{"compound": "amorphous InGaZnO4 (cooled at 270 K/ps)", "system": "O atom (bonded to 3 Ga at 1.84 to 1.89 Å), defect-free, quenched sample 5", "method": "r²SCAN with semicore states", "remark": "such values missed their lab check; a learned potential made the glass", "¹⁷O quadrupolar coupling constant C_Q [MHz]": 4.80}
{"compound": "amorphous In-Zn-O with In:Zn = 1:2", "system": "O atom (of a hydroxyl; neighbours Zn at 2.02 Å (which has 4 O), In at 2.16 Å (5 O), In at 2.34 Å (6 O); H at 1.010 Å; 1.01 Å from the defect) at interstitial H (charge +1; as a hydroxyl; nearest metals Zn at 2.4 Å, Zn at 2.6 Å, Zn at 2.6 Å, In at 2.7 Å and In at 2.8 Å)", "method": "r²SCAN", "remark": "such values missed their lab check; a learned potential made the glass; the sign means little, as η is near 1", "¹⁷O quadrupolar coupling constant C_Q [MHz]": 4.19, "ηQ": 0.96}